Computed values

With PBEsol, we obtain for SrAl2S4 (strontium thioaluminate) (I422, tetragonal) (biaxially strained by -1.6% in the (110) plane) a strain energy per atom of 3.685 meV per atom and an average in-plane stress (tensile positive) of -1.659 GPa.

With OFR2, we obtain for CdGaIrRh (F-43m, cubic) a theoretical Eg of 0.00 eV.

Calculations on AgZn2InSe4 (I-42m) with r²SCAN yield a crystallographic density Dx of 5.501 g/cm^3, an average nearest-neighbor distance of 2.508 Å, a unit cell dimension a of 5.864 Å, a lattice parameter c of 11.75 Å and a Se-site bond length averaged over the 4 nearest neighbours of 2.543 Å.

Calculations on ordered Sn0.3Ge0.6Si0.1 (R3m, rhombohedral) with vdW-DF2 yield a formation enthalpy of 0.07 eV atom⁻¹.

Calculations on Na2NiO2 (R-3m, rhombohedral) with r²SCAN yield a formation enthalpy of -1.12 eV atom⁻¹.

With AM05, we obtain for AlLuO6W (P312, trigonal) a mh* (harmonic average over directions) of 1.670 m0.

With PBEsol, we obtain for BaAl2O4 (C2) a Γ-point frequency of the computational cell's topmost phonon branch of 956.8 cm⁻¹.

With HSE06, we obtain for Mo2N (R-3m) (remark: without LO-TO splitting) a top zone-centre optical mode of 665 cm⁻¹.

With PBEsol, we obtain for Ge4Se2SnTe3 (Cm, monoclinic) a lowest zone-center optical phonon frequency (negative if imaginary) of 45.06 cm⁻¹.

With rSCAN, we obtain for CoInPtSc (F-43m, cubic) a net magnetization of 0.30 μB per atom.

Calculations on Ta2Ti2Ir3Rh (Fmmm) with LDA (remark: doubtful: it includes the strain energy of another functional's geometry) yield a formation enthalpy of -0.67 eV atom⁻¹.

With PBEsol, we obtain for RbCuZnSe2 (Cmme) a formation enthalpy of -0.65 eV atom⁻¹.

With r²SCAN, we obtain for Al2As3Ga (C222, orthorhombic) a theoretical Eg of 1.76 eV.

Calculations on ScAl2N3 (P-6m2) (+0.75% uniaxial strain along [1-100]) with PBEsol yield a V/N of 11.0 A^3/atom.

With r²SCAN, we obtain for VRh (P2/m) (remark: without LO-TO splitting) a top zone-centre optical mode of 294 cm⁻¹.

With r²SCAN, we obtain for AgAu3Fr4S4 (C2/m, monoclinic) an electron effective mass m* of 0.38 m0.

With PET-OMat-S (machine-learned potential), we obtain for GeSi3TiW (C2, monoclinic) an incompressibility of 171 GPa.

Calculations on Sr4O3F2 (C2/m) with PBEsol (remark: without LO-TO splitting) yield a top zone-centre optical mode of 405 cm⁻¹.

With r2SCAN-L, we obtain for cubic zirconium carbide a N(E) within ~0.2 eV of EF of 0.143 states/eV per atom.

With vdW-DF-cx, we obtain for Al3As3GaN (R3m, rhombohedral) a theoretical Eg of 0.00 eV.

With r2SCAN+SOC, we obtain for TiTa2WN4 (P3m1) a formation enthalpy of -1.18 eV atom⁻¹.

Calculations on Ti2GeSi2 (Immm) with PBEsol yield a lowest zone-center optical phonon frequency (negative if imaginary) of 78.53 cm⁻¹.

Calculations on Ag2CuSiTe4 (I-42m, tetragonal) (+2% uniaxial strain parallel to [001]) with r²SCAN yield a strain averaged over the two transverse directions of -0.862 %.

With PET-OMAD-S (machine-learned potential), we obtain for Mg5O6Zn (P-6m2, hexagonal) (biaxially strained by -1% in the (11-20) plane) a strain energy per atom of 1.162 meV per atom and an average in-plane stress (tensile positive) of -1.669 GPa.

With PBEsol, we obtain for Al3AsIn2P4 (R3m, rhombohedral) a lowest zone-center optical phonon frequency (negative if imaginary) of 41.80 cm⁻¹.

Calculations on CsKPbF6 (P3m1) (-2% biaxial strain in the (0001) plane) with r²SCAN yield an εs of 11.9.

With r²SCAN, we obtain for IrTa (Pnma, orthorhombic) a unit cell dimension a of 5.295 Å, a lattice parameter b of 4.463 Å, a lattice parameter c of 5.495 Å, a crystallographic density Dx of 19.09 g/cm^3 and an average nearest-neighbor distance of 2.653 Å.

With HSE06+BSE, we obtain for wurtzite beryllium sulfide (P63mc, hexagonal) (biaxially strained by -1% in the (0001) plane) a binding energy Eb of the lowest-energy direct exciton of 0.459 eV, an E_opt (first bright exciton) of 5.909 eV and a BSE refractive index at 589 nm of 2.492.

With HSE06, we obtain for HNTi (F-43m, cubic) (lattice fixed to that of ZrNH) a theoretical direct gap Eg,dir of 1.391 eV.

With LDA+U, we obtain for SrTiF6 (strontium hexafluorotitanate) (R-3m, rhombohedral) a V/N of 12.2 A^3/atom.

With mTASK, we obtain for BaMgOS (P63mc, hexagonal) a mh* (harmonic average over directions) of 2.773 m0.

Calculations on MoO8PbSrW (I-4, tetragonal) (lattice fixed to that of BaSrWMoO8) with PBEsol yield a lowest zone-center optical phonon frequency (negative if imaginary) of 44.44 cm⁻¹.